When ZrSiC2 in P6_3mc, No. 186 is calculated with vdW-DF2, the average electron effective mass is 0.56 m_0.

We ran r2SCAN+D3(BJ)-ATM on La2OSe2 in Ibam, No. 72 and found that its average electron effective mass is 0.43 m_0.

When CdLi2GeS3Se in Cm, No. 8 is calculated with DFT-PBEsol, the average electron effective mass is 0.22 m_0.

We ran DFT-PBEsol on ZnCd2Mg3Te6 in P-4m2, No. 115 and found that its average electron effective mass is 0.12 m_0.

We ran DFT-PBEsol on TiAu2Cs2S4 in C222, No. 21 and found that its average electron effective mass is 0.58 m_0.

We ran DFT-r2SCAN on Pb2LaTaO6 in R-3 and found that its average electron effective mass is 0.47 m_0.

We ran mBEEF on ordered Mg0.5Hg0.25Zn0.25Se in Pmm2, No. 25 and found that its average electron effective mass is 0.17 m_0.

We ran mTASK on AuSr2N in R3m, No. 160 and found that its average electron effective mass is 0.28 m_0.

We ran DFT-r2SCAN on Cs2LaBiS4 in P2/m and found that its average electron effective mass is 0.41 m_0.

We ran mBJ on ordered AlAs0.2Sb0.8 in Imm2, No. 44 and found that its average electron effective mass is 0.23 m_0.

When Be4CsAs3 in P4/mmm, No. 123 is calculated with DFT-PBEsol, the average electron effective mass is 0.35 m_0.

When Li3Nb2VCo3Al3 in Imm2 is calculated with DFT (LDA) (remark: doubtful: the gap is so narrow that the bands may be inverted), the average electron effective mass is 0.35 m_0.